DFT results

Q: What does r2SCAN give for SmPO4 (P21/c) (at 600 K)?
A: The frequency below which heat is carried in 100 nm grains (50%) is 70 cm-1 and the frequency below which heat is carried in 100 nm grains (90%) is 547 cm-1.

Task: estimate the r2SCAN result for monoclinic Cr2HfS4 (C2/m) (at T = 300 K).
Answer: frequency below which heat is carried in 100 nm grains (50%) 63 cm-1 and frequency below which heat is carried in 100 nm grains (90%) 150 cm-1

Q: What does r2SCAN give for orthorhombic CrLaOS2 (Pnma) (at T = 300 K)?
A: The frequency below which heat is carried in 100 nm grains (50%) is 88 cm-1 and the frequency below which heat is carried in 100 nm grains (90%) is 239 cm-1.

Task: estimate the r²SCAN+U result for O′3-type Co2Na3O6Sb (at T = 600 K).
Answer: frequency below which heat is carried in 100 nm grains (50%) 97 cm-1 and frequency below which heat is carried in 100 nm grains (90%) 236 cm-1

Q: What does r2SCAN give for tetragonal AcLaO2Te (I4mm) (at T = 600 K)?
A: The frequency below which heat is carried in 100 nm grains (50%) is 65 cm-1 and the frequency below which heat is carried in 100 nm grains (90%) is 334 cm-1.

Task: estimate the r2SCAN result for hexagonal BaO3Pd (P6_3cm) (at T = 600 K).
Answer: frequency below which heat is carried in 100 nm grains (50%) 204 cm-1 and frequency below which heat is carried in 100 nm grains (90%) 370 cm-1

Q: What does r2SCAN give for Eu2MgSi2O7 (P-421m) (at 600 K)?
A: The frequency below which heat is carried in 100 nm grains (50%) is 52 cm-1 and the frequency below which heat is carried in 100 nm grains (90%) is 497 cm-1.

Task: estimate the r²SCAN+U result for monoclinic Ga2MnMoO6 (C2/c) (at T = 300 K).
Answer: frequency below which heat is carried in 100 nm grains (50%) 83 cm-1 and frequency below which heat is carried in 100 nm grains (90%) 211 cm-1